Crystal  Space group  Functional  Result
Bi3Au8Ba3  C2/m  r2SCAN+rVV10  E_form -0.5 eV per atom
Fe2TaZr  P4/mmm  DFT (r2SCAN)  11 component of the elastic stiffness tensor in Voigt notation 301 GPa; 12 component of the elastic stiffness tensor in Voigt notation 107 GPa; 13 component of the elastic stiffness tensor in Voigt notation 114 GPa; 33 component of the elastic stiffness tensor in Voigt notation 265 GPa; 44 component of the elastic stiffness tensor in Voigt notation 47.7 GPa; 66 component of the elastic stiffness tensor in Voigt notation 54.5 GPa
Mn4La3BaO10  Cc  r2SCAN+U  net spin moment 0.0 μB per atom
NiMnNb  Imma  DFT (r2SCAN)  n(Nb 4d) per atom summed over filled states 4.4; DOS-weighted average of E − EF over occupied Nb 4d states -2.15 eV; n(Mn 3d) per atom summed over filled states 5.7; DOS-weighted average of E − EF over occupied Mn 3d states -2.81 eV; n(Ni 3d) per atom summed over filled states 8.7; DOS-weighted average of E − EF over occupied Ni 3d states -2.59 eV
AuY6Te5  C2/m  r2SCAN+rVV10  product of resistivity and electron mean free path along the least favourable axis 49.3 ×10⁻¹⁶ Ω m²
AlCuV4C2  P-6m2  DFT (r2SCAN)  mean net atomic charge of V from Bader analysis 1.14 e; mean net atomic charge of Cu from Bader analysis -0.67 e; mean net atomic charge of Al from Bader analysis -0.32 e; mean net atomic charge of C from Bader analysis -1.78 e
YInSe3  P21/m  r2SCAN + SOC  spin-orbit-induced spin splitting in the valence band 0.00 meV; spin-splitting coefficient αVB 0.00 eV Å; conduction band spin-splitting energy 0.00 meV; conduction-band spin-splitting constant α 0.00 eV Å
Sn2In3Co2Zr4  P2/m  DFT (r2SCAN)  mean Zr Bader volume 15.9 Å³; mean Co Bader volume 16.8 Å³; mean In Bader volume 24.9 Å³; mean Sn Bader volume 26.2 Å³
CaBaSe2  P63/mmc  r2SCAN+rVV10  electric field gradient Vzz at Ba -9.59 ×10²¹ V/m²; electric field gradient asymmetry η at the barium nucleus 0.00; magnitude of the Ba quadrupole coupling constant 54.7 MHz; highest zero-field quadrupole resonance frequency of the Ba nuclei 27.4 MHz; electric field gradient Vzz at Ca 0.43 ×10²¹ V/m²; electric field gradient asymmetry η at the calcium nucleus 0.00
AuCu4  Immm  DFT (r2SCAN)  mean Cu Bader volume 11.5 Å³; mean Au Bader volume 17.8 Å³
Cu3Pt4Ge  I4/mmm  DFT (r2SCAN)  mean atomic volume 14 A^3/atom
CaPtAs  I41md  DFT (r2SCAN)  elastic shear modulus 33.8 GPa; Young's modulus of elasticity 90.7 GPa; Poisson's ratio ν 0.34; ρ 8.00 g/cc; inverse volume compressibility 90.3 GPa; elastic anisotropy (universal index) 0.22
ZnGdAsO  P4/nmm  DFT (r2SCAN)  conduction-band effective mass 0.33 m_e
CuLaBaSe3  Pnma  r2SCAN+rVV10  inverse volume compressibility 44.8 GPa
orthorhombic-I ZrO2  -  DFT (r2SCAN)  mean Zr Bader volume 10.0 Å³; mean O Bader volume 12.7 Å³
HfCe2Cs2Se6  C2/m  r2SCAN+rVV10  conduction-band density-of-states effective mass 1.1 m_e; electron effective density of states (Nc) at 300 K 2.9e+19 cm^-3; E(next same-spin CB) − E(lowest CB) 0.15 eV; hole DOS effective mass 32 m_e; effective density of states at the valence band edge at 300 K 4.6e+21 cm^-3; splitting between the top valence band and the next same-spin band 1.45 eV
Rh2Ta  Pnma  DFT (r2SCAN)  reflection dip wavelength λ_dip 520 nm; R_min at the reflectivity dip 51 %
Al2ZrSc  Pmma  DFT (r2SCAN)  magnetic polarization J 0.038 T; P(EF) 11 %
InMnYSe3  Cmcm  r2SCAN+rVV10  splitting between the top valence band and the next same-spin band 0.21 eV
Al3Sr  P63/mmc  DFT (r2SCAN)  mean Sr Bader volume 19.5 Å³; mean Al Bader volume 22.8 Å³
Mo4V  R-3m  DFT (r2SCAN)  mean atomic volume 15 A^3/atom
Ga5Pd2Mg4  P2/m  DFT (r2SCAN)  bulk modulus K 69 GPa
RuCoCaO6  P312  r2SCAN+U  electric field gradient Vzz at O -4.05 ×10²¹ V/m²; electric field gradient asymmetry η at the oxygen nucleus 0.68; magnitude of the O quadrupole coupling constant 2.51 MHz; highest zero-field quadrupole resonance frequency of the O nuclei 0.699 MHz
CuNi2B2  P4/mbm  DFT (r2SCAN)  interband imaginary permittivity ε″ at 0.5 eV 45; interband imaginary permittivity ε″ at 0.75 eV 41; interband imaginary permittivity ε″ at 1 eV 25; interband imaginary permittivity ε″ at 1.25 eV 21; interband imaginary permittivity ε″ at 1.5 eV 15; interband imaginary permittivity ε″ at 2 eV 14